DFT results

Ba4BiAsO in I4mm by r2SCAN+rVV10 => C11 65.6 GPa, C12 27.0 GPa, C13 22.0 GPa, C33 63.7 GPa, C44 17.3 GPa, C66 24.8 GPa
Ba2HfO4 in Pbam by r2SCAN => C11 177 GPa, C12 101 GPa, C13 50.8 GPa, C22 141 GPa, C23 61.2 GPa, C33 219 GPa